Calculated properties

## Mg1 Ni4 P2(101̄1) slab (space group #166), 9.7 Å film
r²SCAN results
surface energy γ: 1.6 J m-2

## O4 Ti1 V1 (space group #11)
r²SCAN results
effective mass of electrons: 1.56 m_0

## Ir1 Mn1 Rh1 Si1 (space group #216)
r²SCAN results
lattice constant a: 5.966 angstrom
calculated density: 11.83 g/cc
mean distance to the closest neighbouring atom: 2.584 angstrom
average distance between Ir and its 8 nearest neighbours: 2.584 angstrom

## As3 In4 P1(010) slab (space group #31), 17.1 Å film
GGA-PBEsol results
surface energy γ: 0.5 J m-2

## Mg₂GeO₄ (magnesium orthogermanate) (space group #55), neutral vacancy on the magnesium sublattice, 28-atom cell
r²SCAN results
remark: doubtful: this method may have relaxed the cell to another structure than the given one
maximum spin magnetic moment on a single atom: 0.602 Bohr magnetons

## La4SbP2Se (space group P2/m), C substituting for P (site 1 of 2), 1 in 8
PET-OMat-S (machine-learned potential) results
energy of substitution: 3.9 eV

## RuCuAl3 (space group I4mm), (110) surface, 8.8 Å film
r²SCAN results
mean distance to the closest neighbouring atom: 2.527 angstrom
film thickness (nucleus to nucleus): 6.841 angstrom
separation of the closest pair of atoms: 2.457 angstrom

## Be1 Hg1 S2(112̄0) slab (space group #160), 5.6 Å film
MS-PBEl results
remark: doubtful: it includes the strain energy of another functional's geometry
surface energy γ: 0.1 J m-2

## Ca1 Li1 Sn1 Tl1 (space group #216)
HSE results
volume: 26 Å^3/atom

## Ag2 Hf1 Rb2 Te4 (space group #21)
GGA-PBEsol results
effective mass of electrons: 0.49 m_0

## Er1 Pd2 Si2(100) slab (space group #139), 4.1 Å film
GGA-PBEsol results
E_vac − EF: 4.3 eV

## copper molybdate-III (space group #2), substitutional arsenic impurity at the copper site, 1 in 4
PBEsol+DMFT results
remark: not the ground state
largest long-lived d-shell local moment in the paramagnetic state: 0.930 Bohr magnetons
largest unscreened (instantaneous) d-shell local moment: 1.626 Bohr magnetons

## TiIrAu (space group C2/m)
r2SCAN+SOC results
remark: doubtful: it includes the strain energy of another functional's geometry
formation enthalpy: -0.6 eV per atom

## Ti4BiN2S (space group P-6m2), (11-20) surface, 8.0 Å film
WC results
E_vac − EF: 3.5 eV

## epsilon-InSe (space group P-6m2), Be substituting for Se (site 2 of 2), 1 in 16
r2SCAN+rVV10 results
remark: doubtful
energy of substitution: 4.2 eV

## MgMn2Cl6 (space group C2/m)
r2SCANh results
remark: not the ground state
theoretical largest Eg near the Fermi energy: 4.250 eV
theoretical HOMO-LUMO gap: 4.250 eV
maximum spin magnetic moment on a single atom: 4.603 Bohr magnetons

## Bi2 Hg1(101̄1) slab (space group #164), 9.4 Å film
r²SCAN results
theoretical E_gap: 0.0 eV

## Cd3 S2 Te2 Zn1 (space group #156), neutral vacancy on the zinc sublattice, 32-atom cell
AM05 results
remark: doubtful
total magnetization of the cell: 0.223 Bohr magnetons
maximum spin magnetic moment on a single atom: 0.048 Bohr magnetons

## Si4 W3(100) slab (space group #139), 4.8 Å film
GGA-PBEsol results
density of states within about 0.2 eV of the Fermi energy: 0.680 states/eV per atom

## Ba1 Sb3 (space group #12)
GGA-PBEsol results
density of states within about 0.4 eV of the Fermi energy: 0.250 states/eV per atom

## Co2 Pd1 Se4 (space group #12)
HSE results
formation enthalpy: -0.3 eV per atom

## As1 Co12 P11 Ta6 (space group #157)
PBEsol+DMFT results
largest long-lived d-shell local moment in the paramagnetic state: 0.106 Bohr magnetons
largest unscreened (instantaneous) d-shell local moment: 1.359 Bohr magnetons

## Ti3Sn (space group Pmmn)
r²SCAN results
volume: 18 Å^3/atom

## Ga2 Ge1 O5 (space group #58), substitutional rhenium impurity at the gallium site (6-fold site), 1 in 8
r²SCAN results
remark: doubtful: the moment doesn't fit the electron count, so bands are partly filled on this k-mesh
total magnetization of the cell: 2.319 Bohr magnetons
maximum spin magnetic moment on a single atom: 1.312 Bohr magnetons